Within r2SCAN molecular dynamics, one impact of a neutral 50 eV Ar atom on Si(111), with one H on each top Si atom, after 5.2 exchanges per nm² of H for F (incident along the normal, aimed at a point 0.1 Å from the highest Si atom, on a line that passes 0.10 Å from H 1.5 Å above the top and 0.10 Å from Si at the top, slab at 0 K, depths below the host's highest atom, negative above it) (remark: one trajectory, not a mean) is found to have a gain in potential energy (at 0.8 fs) of 0.00 eV, a gain in potential energy (at 5 fs) of 0.11 eV, a gain in potential energy (at 9.2 fs) of 1.04 eV, a gain in potential energy (at 13.4 fs) of 5.48 eV, a gain in potential energy (at 16.7 fs) of 12.37 eV and a gain in potential energy (at 18.2 fs) of 10.67 eV. Within r2SCAN molecular dynamics, the recoil ejection of F from the surface of rearranged form of bare monoclinic HfO2(001), then modified (O replaced by 2 F: 5.7 per nm²) (kick along the outward normal to the F atom, which has 1 F-Hf bond to the surface and is outermost, 1.06 nm² cell at 0 K, one trajectory after a recoil of 8.017 eV) (remark: the fragment may still share charge with the slab where its flight was stopped) is found to have a gain in potential energy (at 6.17 fs) of 1.48 eV, a gain in potential energy (at 13.24 fs) of 3.24 eV, a gain in potential energy (at 20.08 fs) of 4.31 eV, a gain in potential energy (at 29.55 fs) of 5.24 eV, a gain in potential energy (at 40.37 fs) of 5.77 eV and a gain in potential energy (at 50.21 fs) of 5.96 eV. Within r2SCAN molecular dynamics, one impact of a neutral 25 eV He atom on clean W(100) (incident along the normal, on a line that passes 1.45 Å from W at the top and 1.35 Å from W 1.5 Å below the top, slab at 0 K, depths below the host's highest atom, negative above it) (remark: the total energy wasn't well conserved; one trajectory, not a mean) is found to have a gain in potential energy (at 0.4 fs) of 0.04 eV, a gain in potential energy (at 2.2 fs) of 0.14 eV, a gain in potential energy (at 4.1 fs) of 0.40 eV, a gain in potential energy (at 6 fs) of 1.00 eV, a gain in potential energy (at 8 fs) of 2.89 eV and a gain in potential energy (at 10 fs) of 5.19 eV. The recoil ejection of S from the surface of S/Cu(110) at a coverage of 11.2 atoms/nm² (kick along the outward normal to the S atom, which has 4 S-Cu bonds to the surface and is outermost, 0.72 nm² cell at 0 K, one trajectory after a recoil of 6.542 eV) was studied in r2SCAN molecular dynamics, where its gain in potential energy (at 8.63 fs) equals 0.80 eV, its gain in potential energy (at 18.4 fs) equals 2.35 eV, its gain in potential energy (at 28.12 fs) equals 3.55 eV, its gain in potential energy (at 42.51 fs) equals 4.50 eV, its gain in potential energy (at 60.71 fs) equals 5.09 eV and its gain in potential energy (at 79.16 fs) equals 5.40 eV. Within r2SCAN molecular dynamics, one impact of a neutral 75 eV Ar atom on clean Mo(110) (incident along the normal, on a line that passes 0.87 Å from Mo at the top and 0.84 Å from Mo 2.1 Å below the top, slab at 0 K, depths below the host's highest atom, negative above it) (remark: one trajectory, not a mean) is found to have a gain in potential energy (at 0.7 fs) of -0.03 eV, a gain in potential energy (at 4.1 fs) of -0.01 eV, a gain in potential energy (at 7.5 fs) of 0.18 eV, a gain in potential energy (at 10.9 fs) of 1.20 eV, a gain in potential energy (at 14.4 fs) of 8.31 eV and a gain in potential energy (at 18.4 fs) of 33.67 eV. Within r2SCAN molecular dynamics, the recoil ejection of F from the surface of F/Al(110) at a coverage of 1.1 atoms/nm² (kick along the outward normal to the F atom, which has 1 F-Al bond to the surface and is outermost, 0.90 nm² cell at 0 K, one trajectory after a recoil of 6.581 eV) (remark: the fragment may still share charge with the slab where its flight was stopped) is found to have a gain in potential energy (at 6.87 fs) of 1.40 eV, a gain in potential energy (at 14.92 fs) of 2.79 eV, a gain in potential energy (at 22.86 fs) of 3.58 eV, a gain in potential energy (at 34.17 fs) of 4.28 eV, a gain in potential energy (at 47.46 fs) of 4.78 eV and a gain in potential energy (at 59.46 fs) of 5.09 eV.